{"formula": "near-interface V_O, SiO2 on the polar faces of Al0.25Ga0.75N", "case": "1.8 Å into amorphous SiO2 from interface 2 (N face, (000-1), of Al0.25Ga0.75N against SiO2), site bonded to 1 Ga + 1 Si", "xc": "r²SCAN", "remark": "one site in one model; shallow levels aren't counted; the defect moves or rebonds away from this site", "stable defect charge at EF − EV = 0, with EV that of Al0.25Ga0.75N [e]": 2, "equilibrium charge state with EF at the conduction band edge of Al0.25Ga0.75N [e]": 0.00}
{"formula": "substitutional Al on the Si site near the interface of Si3N4 on the polar faces of Al0.25Ga0.75N", "case": "2.6 Å into the a-Si3N4 layer from interface 1 with the (0001) metal face of Al0.25Ga0.75N, bonded to 4 N", "xc": "HSE06", "remark": "one site in one model; shallow levels aren't counted; the defect moves or rebonds away from this site; a charge that is stable in HSE06 wasn't tried in r2SCAN", "stable defect charge at EF − EV = 0, with EV that of Al0.25Ga0.75N [e]": 2, "equilibrium charge state with EF at the conduction band edge of Al0.25Ga0.75N [e]": -1}